Simulation summary

[HSEsol] SnGeSSe, sheet, +4% biaxial strain in its plane (remark: doubtful: the k-points may have missed a band edge, or a crossing of bands): calculated E_g = 1.89 eV
[DFT-PBE] Rb2AgCrF6 (Fm-3m, no. 225), uniaxial strain ε = -3% along [110]: cell volume per atom = 16.7 Å³/atom
[optB88-vdW] Ta5VC6 (C2/m, no. 12): cell volume per atom = 11.0 Å³/atom
[DFT (r2SCAN)] NbGe2Sb (R3m, no. 160), at the lattice parameters of VGe2Sb: density of states within about 0.2 eV of the Fermi energy = 0.497 states/eV per atom, average Fermi velocity = 3.670 10⁵ m/s
[rev-vdW-DF2] Mn2PBr (P-6m2, no. 187), at the lattice parameters of Cu2PBr: ⟨d_NN⟩ = 2.313 angstrom, Mn-site bond distance averaged over the first neighbor shell = 2.340 angstrom
[DFT-PBE] Hf3V2N5 (R-3m), +2% uniaxial strain along [0001] (remark: doubtful): density of states within about 0.2 eV of the Fermi energy = 0.588 states/eV per atom, highest spin moment of any atom = 0.000 μ_B
[revPBE] Mo6CaS8 (R-3), +0.8% uniaxial strain along [0001] (remark: doubtful): density of states within about 0.4 eV of the Fermi energy = 0.455 states/eV per atom
[DFT (r2SCAN)] K2TiMoO6 (P4/mmm), at 15 GPa: cell volume per atom = 11.2 Å³/atom
[DFT-PBEsol] LiSbS2 (R-3m, no. 166): harmonic average of the effective mass of holes over crystal directions = 0.856 m0, VRH shear modulus G = 30.05 GPa, Young's modulus (Voigt–Reuss–Hill average) = 74.95 GPa, C11 = 104.8 GPa, C12 = 32.51 GPa
[DFT-PBE] Fe3Co2Ni (Cmmm, no. 65), (010) biaxial strain, ε = -0.75%: density of states within about 0.2 eV of the Fermi energy = 1.017 states/eV per atom, near-E_F spin polarization = -72.07 %, highest spin moment of any atom = 2.732 μ_B, energy difference ΔE with respect to the unstrained lattice = 1.418 meV atom⁻¹, mean in-plane stress σ_∥ (positive = tensile) = -2.436 GPa
[DFT-PBEsol] Cd3Hg3Se2Te4 (P3m1, no. 156) (remark: doubtful): C44 = 12.26 GPa, polycrystalline Poisson's ratio ν (Hill average) = 0.375, polycrystalline longitudinal sound velocity = 2.958 km/s, S-wave velocity of the polycrystalline material = 1.322 km/s, θ_D^el = 139.5 K
[DFT (r2SCAN)] NbMoPt6 (P-6m2, no. 187), uniaxial strain ε = -1% along [0001]: ⟨ε_⊥⟩ = 0.294 %